| compound | symmetry | case | method | remark | result |
|---|---|---|---|---|---|
| CoNiCu3Al5 | Cm | - | PET-OMat-S (machine-learned potential) | without LO-TO splitting | ω_max(Γ) 386 cm^-1 |
| Ce2AgAuSi2 | P3m1 | -1.5% uniaxial strain along [1-100] | PET-OMat-S (machine-learned potential) | - | average volume per atom 22.1 Å^3/atom |
| Al5PAs3Sb | C222 | C2 order with 40% unlike pairs | DD-RSH-CAM | doubtful: a label or description may not fit the structure that was computed | theoretical energy gap 1.69 eV |
| Ta2In2O2BrCl7 | P1 | - | rev-vdW-DF2 | - | ΔEf -1.67 eV/atom |